Simulation summary

Q: What does RPBE//rev-vdW-DF2 give for SiH3CH3* scission to SiH2CH3* + H* over Ni-terminated δ-phase Ni2Si (100) (lattice axes b < a < c) carrying 2.9 preadsorbed CH2CHCH2 per nm² (1.05 nm² cell) (remark: not checked against measurements; the layer rearranges into a higher form than its reference, and a lower one may exist)?
A: The reaction energy with each species adsorbed separately is 0.04 eV.

Task: estimate the HSE06 (partly with r²SCAN force constants) + T-matrix and Boltzmann transport result for an arsenic-for-oxygen substitution in ZnInGaO4 (indium gallium zinc oxide) (R3m) (ordered model, (1 Ga + 3 Zn)-coordinated O site, neutral, 1 unpaired electron, averaged over directions) (remark: the same calculation in r2SCAN missed its lab check; leaves out scattering by the defect's spin or reorientation; the real, disordered material conducts heat much less well).
Answer: lattice contribution to the thermal conductivity at 300 K with 1 × 10¹⁷ defects per cm³ 24.6 W/(m K), 300 K lattice thermal conductivity at a defect density of 1E18 cm-3 24.2 W/(m K), phonon contribution to the thermal conductivity at 300 K with 1 × 10¹⁹ defects per cm³ 21.4 W/(m K) and 300 K lattice thermal conductivity at a defect density of 1E20 cm-3 13.9 W/(m K)

Task: estimate the r²SCAN result for an O atom (bonded to 3 In; 2.88 Å from the defect) at interstitial H (charge -1; as H on metal; nearest metals In at 1.9 Å, In at 2.1 Å, Ga at 2.3 Å, Ga at 2.6 Å and In at 2.8 Å) in a-In–Ga–Zn–O with cation ratio In:Ga:Zn = 10:1:1 (remark: such values missed their lab check; a learned potential made the glass; usually not the lowest form at this charge).
Answer: C_Q (e²qQ/h) of ¹⁷O 4.86 MHz and EFG asymmetry parameter η 0.73

Task: estimate the rev-vdW-DF2 result for adsorbed SiH2I2 on tetragonal WSi2(112) (Si termination, 8.0 Cl/nm² preadsorbed) (1.24 nm² cell) (remark: the surface itself rearranges; the layer rearranges into a lower form than its reference; the layer has a lower arrangement that the search missed; may include a further rebuilding of the surface).
Answer: maximum I-Si bond length within the adsorbate 2.46 Å and Si-H bond length of the adsorbed species 1.49 Å

Task: estimate the rev-vdW-DF2 result for the reaction Si3H8* → SiH3SiHSiH3* + H* on Si-terminated C54-TiSi2(111) precovered with 8.8 Br per nm² (1.36 nm² cell) (remark: this method missed its lab check on clean surfaces' barriers; the layer has a lower arrangement that the search missed; the surface itself rearranges; counts from the reactant's rearranged layer; the top may be too high, as its layer is in a higher form than the reactant's; the search may have missed a lower arrangement of the layer; may include a further rebuilding of the surface; the layer is metastable).
Answer: E_TS relative to the gas-phase reactant 1.66 eV

Q: What does ωB97M-V//ωB97X-D3(BJ) give for the gas-phase reaction SiH2(N(CH3)2)(OCH3) + CH3OH = SiH(N(CH3)2)(OCH3)2 + H2 (remark: this method missed its lab check on activation energies)?
A: The ΔH‡(298 K) relative to separated reactants on the singlet surface is 99.7 kJ/mol.

Q: What does PBEsol give for polar orthorhombic (Pca21) HfO2 with Er on 6.25% of the cation sites and compensating vacancies on 1.56% of the O sites (clamped to the polar phase's (111) plane at 0% biaxial strain, in its own lowest orientation, one quasi-random Hf30Er2O63 cell) (remark: not checked against measurements)?
A: The minimum pseudocubic lattice parameter is 5.033 Å, the median of the three pseudocubic lattice parameters is 5.076 Å and the longest pseudocubic lattice constant is 5.235 Å.

Task: estimate the rev-vdW-DF2 result for H adatom on Si-terminated Mo3Si(110) at an H precoverage of 17.7 nm⁻² (1.35 nm² cell) (remark: the layer rearranges into a higher form than its reference, and a lower one may exist; an adsorbed state may be short-lived; the search may have missed a lower arrangement of the layer).
Answer: net adsorbate charge (Bader partitioning of the electron density) -0.60 e, adsorption-induced work function change 0.02 eV and highest harmonic vibrational frequency of the adsorbate 2091 cm⁻¹